Calculated properties

| Crystal | System | Method | Remark | Quadrupole coupling C_Q of ¹⁷O [MHz] | Field-gradient asymmetry η |
|---|---|---|---|---|---|
| InGaZnO₄ in a low-density amorphous state at 5.24 g/cm³ | O atom (of a hydroxyl; neighbours Zn at 2.01 Å (which has 4 O), Zn at 2.06 Å (5 O), In at 2.45 Å (6 O); H at 0.975 Å; 0.98 Å from the defect) at interstitial H (charge -1; as a hydroxyl; nearest metals Ga at 2.4 Å, Zn at 2.5 Å, Zn at 2.5 Å, In at 2.6 Å and In at 3.1 Å) | DFT (r2SCAN) | such values missed their lab check; a learned potential made the glass; metals trap two of the electrons, and in HSE06 such forms are almost never as stable as charge +1; includes a lasting rearrangement of the glass | -6.03 | 0.01 |